Computed values

Task: estimate the HSE06 result for a (100) slab of TaMo in P4/nmm, tetragonal (9.6 Å film).
Answer: E_vac − EF 3.8 eV

Q: What does PBEsol give for a neutral Y-on-K antisite in Fr2KYBr6 in Fm-3m (40-atom cell, from the pure elements)?
A: The formation enthalpy is 2.6 eV.

Task: estimate the PBEsol result for a V_Pd[0] center in CaPdAlSi₂ in I-4m2, tetragonal (45-atom cell, from the pure elements).
Answer: formation enthalpy 2.5 eV

Task: estimate the r2SCAN+rVV10 result for a Zn_Mn center in Ca₃MnNiO₆ in R-3c, rhombohedral (1 in 4) (remark: not the ground state).
Answer: net spin magnetic moment per cell 19 Bohr magnetons and maximum atom-resolved spin moment 2.572 Bohr magnetons

Task: estimate the PET-OMAD-S (machine-learned potential) result for a Ru_Rh[0] center in RuRh₂Pt₆ in C2/m, monoclinic (36-atom cell, from the pure elements).
Answer: formation enthalpy 0.1 eV

Q: What does r2SCAN+SOC give for a B_C center (site 2 of 4) in Ta₅Nb₂C₇ in R-3m, rhombohedral (4.76% B)?
A: The average DOS within approximately ±0.4 eV of the Fermi level is 0.313 states/eV per atom.

Task: estimate the r2SCAN+SOC result for the (001) surface of Ta2Mn in I4/mmm (4.8 Å film).
Answer: γ_surf 3.2 J/m^2

Task: estimate the PBEsol result for a Nb_W center in ZrWCoSi₂ in I-4m2, tetragonal (1 in 5).
Answer: substitutional energy -0.5 eV

Task: estimate the PET-OMAD-S (machine-learned potential) result for a (100) slab of rutile ruthenium dioxide (4.5 Å film).
Answer: γ_surf 1.8 J/m^2

Q: What does revPBE0 give for As substituting for O in Hf2N2O in I4/mmm (1 in 5) (remark: doubtful)?
A: The calculated largest spacing between adjacent energy levels near the Fermi level is 1.470 eV and the calculated gap between the highest occupied and lowest unoccupied levels is 1.470 eV.

Task: estimate the PBEsol result for a (110) slab of Mg₂SeTe in I-42d, tetragonal (4.4 Å film).
Answer: electron affinity (EA) 3.2 eV

Task: estimate the PBEsol result for a Zr_Y center in YCuSe₂ in P2₁/c, monoclinic (1 in 8).
Answer: calculated largest spacing between adjacent energy levels near the Fermi level 0.667 eV and calculated gap between the highest occupied and lowest unoccupied levels 0.000 eV

Task: estimate the HSE12s result for the (010) surface of Ca3Mg2In3 in Immm (4.9 Å film).
Answer: calculated VBM–CBM gap 0.0 eV

Q: What does PET-OMat-S (machine-learned potential) give for Nb₃MoRu₂ in P4/mmm, tetragonal?
A: The polycrystalline shear modulus in the Voigt-Reuss-Hill approximation is 71.30 GPa, the Young's modulus (Voigt–Reuss–Hill average) is 192.9 GPa, the second-order elastic constant C11 is 314.3 GPa, the second-order elastic constant C12 is 180.9 GPa, the second-order elastic constant C13 is 157.6 GPa and the second-order elastic constant C33 is 348.4 GPa.

Q: What does HSE06 give for a (110) slab of Sc₅Ag₄Al in P4/mmm, tetragonal (4.8 Å film) (remark: doubtful: it includes the strain energy of another functional's geometry)?
A: The γ_surf is 1.3 J/m^2.

Q: What does r2SCAN+SOC give for BeZnSn₂As₄ in I-4, tetragonal?
A: The electron effective mass m* is 0.06 mₑ.

Q: What does r2SCAN give for a (11-20) slab of Hf₂InC (hafnium indium carbide) in R3m, rhombohedral (4.9 Å film)?
A: The average nearest-neighbor distance is 2.365 Å, the distance between the top and bottom atomic planes of the slab is 3.209 Å and the minimum distance between any two atoms is 2.111 Å.

Q: What does LDA give for a Ga_Cd center in MgCdZnS₃ in Cm, monoclinic (16.7% Ga) (remark: doubtful: the moment doesn't fit the electron count, so bands are partly filled on this k-mesh)?
A: The net spin magnetic moment per cell is 0.877 Bohr magnetons and the maximum atom-resolved spin moment is 0.238 Bohr magnetons.

Task: estimate the HSE06 result for a (010) slab of BaSrCrO₄ in P2₁/m, monoclinic (11.5 Å film).
Answer: γ_surf 0.5 J/m^2

Task: estimate the PBEsol result for a (10-11) slab of La₂CuAl₆Si₄ in R-3m, rhombohedral (7.2 Å film).
Answer: average DOS within approximately ±0.2 eV of the Fermi level 0.392 states/eV per atom

Task: estimate the r2SCAN+D3(BJ)-ATM result for a freestanding sheet of ZrS₂Br₂ in C2/m, monoclinic (2 layers).
Answer: electron affinity (EA) 4.6 eV

Task: estimate the r2SCAN+rVV10 result for a Cd_Nb center in rhombohedral potassium niobate (1 in 7).
Answer: net spin magnetic moment per cell 3 Bohr magnetons and maximum atom-resolved spin moment 0.618 Bohr magnetons

Q: What does HSE06 give for Rb₂CdF₄ in I4/mmm, tetragonal?
A: The V/N is 20 Å³ per atom.

Q: What does rev-vdW-DF2 give for a (010) slab of SnGe₅ in P2₁/m, monoclinic (8.2 Å film, hydrogen-capped)?
A: The electron affinity (EA) is 3.9 eV.